First-principles data

Formula; Functional; Remark; Result
amorphous W₅₂B₄₀Hf₈; r²SCAN; a learned potential made the glass; "density 15.12 g/cm^3; average coordination number 11.1; average bond distance 2.603 Å; formation energy E_f -0.0522 eV atom⁻¹"
amorphous Si₀.₆₂Mg₀.₁₇Y₀.₁₁Al₀.₁O₁.₂₅₅N₀.₃₁₄; r²SCAN; a learned potential made the glass; static k value 7.65
amorphous 71.7In₂O₃-23WO₃-5.3Al₂O₃ (mol%); r2SCAN with HSE06's shift; a learned potential made the glass; "theoretical Tauc gap 2.98 eV; refractive index at a wavelength of 633 nm 2.085"
amorphous 51.8SnO₂-17.6In₂O₃-30.6ZnO (mol%); r²SCAN; a learned potential made the glass; static k value 14.4
amorphous Ge₄₀In₁₂Se₄₈; r2SCAN with HSE06's shift; a learned potential made the glass; refractive index at a wavelength of 1550 nm 3.949
amorphous Ge₁₆Se₅₅S₁₈Te₁₁; r2SCAN with HSE06's shift; "a learned potential made the glass; this method failed a lab check: Tauc gap, between like materials"; theoretical Tauc gap 1.47 eV
amorphous Hf45Ba29Al26 oxide; r2SCAN+rVV10; a learned potential made the glass; "density 6.520 g/cm^3; Young's modulus 84.7 GPa; mean coordination of the cations 5.89; average bond distance 2.280 Å; formation energy E_f -3.48 eV atom⁻¹"
amorphous Ge₄₇As₁₆Se₃₇; r²SCAN; a learned potential made the glass; static k value 18.6